Simulation summary

According to r2SCAN+rVV10 with HSE06 band edges, Cmcm FeAl6(111) on C2/c ZnSiO3(010) (remark: this method failed a lab check: a barrier's change between two metals on one substrate) has an electron injection barrier of 1.51 eV and a hole injection barrier of 4.04 eV.

At the a dielectric-dependent hybrid + spin-orbit coupling level, YAl0.5Sc0.5O3/KNb0.5Sb0.5O3 on a (001) Ba0.5Pb0.5GeO3 substrate (remark: this method failed a lab check: barrier for electrons) shows a conduction band discontinuity ΔEc (positive if higher in KNb0.5Sb0.5O3) of -2.046 eV.

According to r²SCAN, Ga in place of Ge at the interface of NiGe(101) on Ge(111) (0.9×10¹⁴ per cm²) (remark: an idealized interface; this method failed its lab check) has an energy of segregation from the germanium interior to the interface of -0.60 eV and a dopant energy at the interface relative to that in bulk NiGe of -0.30 eV.

At the r²SCAN level, InAlP2(001) covered by Zr3Cu4Si2 shows an interface energy of 0.26 J/m2.

At the r2SCAN+rVV10 with dielectric-dependent hybrid r2SCAN band edges level, tetragonal AgGaS2(110) on a tetragonal ZnGeP2(110) substrate (remark: this method missed its lab check) shows a valence band discontinuity ΔEv (positive if higher in AgGaS2) of -0.93 eV and a conduction band discontinuity ΔEc (positive if higher in AgGaS2) of -0.15 eV.

At the r2SCAN with hybrid band edges level, Hf0.7Ge0.3O2 on top of GaN (remark: a learned potential made the glass) shows a hole barrier height of 1.042 eV.

At the r2SCAN+rVV10 with HSE06 band edges level, tetragonal Cu2WS4(001) on an orthorhombic BaNb2O6(021) substrate shows a valence band discontinuity ΔEv (positive if higher in Cu2WS4) of 1.01 eV and a conduction band discontinuity ΔEc (positive if higher in Cu2WS4) of -1.03 eV.

According to r²SCAN, the interface between Zr3In and ZrO2 (remark: a learned potential made the glass; this method failed a lab check: effective work function on HfO₂) has an eWF of 3.709 eV.

According to r²SCAN, O-terminated diamond(111) covered by NiAs has an interface energy of -1.63 J/m2.

At the r2SCAN with HSE06 band edges level, Si(001) covered by Gd3Si5, with interfacial Sc (remark: this method failed its lab check; 4f levels left out) shows an electron injection barrier of 0.29 eV and a hole injection barrier of 0.83 eV.

At the HSE06 level, B substituting for Ge or Si at the Si/Si0.75Ge0.25(001) interface (1.66×10¹⁴ per cm²) (remark: the alloy is an ordered stand-in) shows a ΔE (substituting for Si in bulk Si0.75Ge0.25, relative to the main interface site) of 0.01 eV, an energy to move the dopant from the main interface site to the Si site in the third atomic layer of Si0.75Ge0.25 of 0.00 eV, an energy difference ΔE (Si site in the 2nd Si0.75Ge0.25 atomic plane minus main interfacial site) of 0.01 eV and an energy with respect to the main interfacial site when replacing Si in the silicon interior of 0.11 eV.

According to r2SCAN+rVV10 with HSE06 band edges, the orthorhombic Ag3Sn(001)/orthorhombic MgTe2O5(010) contact (remark: this method failed a lab check: a barrier's change between two metals on one substrate) has an electron injection barrier of 1.44 eV and a hole injection barrier of 1.83 eV.

According to r2SCAN with HSE06 band edges, PdGa on diamond(110) (remark: this method failed its lab check) has an electron injection barrier of 4.15 eV and a hole injection barrier of 1.15 eV.

At the r2SCAN+rVV10 level, cubic BaF2(110) on top of tetragonal RuO2(100) (remark: this method missed its lab check) shows a bulk-crystal DC dielectric constant of the film material in the thickness direction of 7.33 and a bulk-crystal electronic permittivity of the film material in the film's out-of-plane direction of 2.30.

According to r2SCAN+rVV10, tetragonal AgTaF6(001) on top of rhombohedral B(01-12) has an ideal work of separation of 1.34 J/m2, a closest atomic contact across the interface of 1.45 Å and an interface dipole of -0.64 eV.

According to r2SCAN+rVV10, an Ir(001) coating on MgWO4(010) (wolframite structure) has an equilibrium interfacial distance d0 of 2.16 Å.